Calculated properties

mBEEF run on Co2AlSiGe (space group Cm, #8) (remark: doubtful: it includes the strain energy of another functional's geometry) finished: enthalpy of mixing ΔH_mix from the P-3m1 end members Co2AlSi2 and Co2AlGe2 = 14.29 meV/atom